DFT results

Formula, Space group, System, Functional, Remark, Result
rhombohedral antimony, -, -, PBE+SOC, doubtful, density of states within about 0.4 eV of the Fermi energy 0.179 states/eV per atom
Ruddlesden-Popper Sr2MoO4, -, 2 GPa, GGA-PBEsol, -, density of states within about 0.2 eV of the Fermi energy 0.347 states/eV per atom
D022-TiGa3, -, +0.8% equibiaxial strain in (100), LAK, -, density of states within about 0.2 eV of the Fermi energy 0.311 states/eV per atom; mean carrier speed at the Fermi energy 6.371 10⁵ m/s
HgZnTe2, P3m1, -, MACE-MPA-0 (machine-learned potential), -, min. optical phonon freq. at Γ (imag. as negative) 33.37 1/cm
MgCdSn2O6, R3, +2% biaxial strain in the (0001) plane, GGA-PBEsol, -, lattice strain Δd/d_0 of the (0001) planes -1.734 %
MgSnO2, P4mm, -, rev-vdW-DF2, -, cell volume per atom 18.0 Å³ per atom
In2GaAlN4, P1, "P1 chemical order, 56% hetero-pairs", GGA-PBEsol, -, crystal density 6.040 g/cm3; ⟨d_NN⟩ 1.963 angstrom; a 6.651 angstrom; b-axis lattice constant 7.477 angstrom; lattice constant c 7.479 angstrom
Mg2ZnO3, C2/m, -, PW91, doubtful: it includes the strain energy of another functional's geometry, energy relative to the Immm ordering 0.738 meV per atom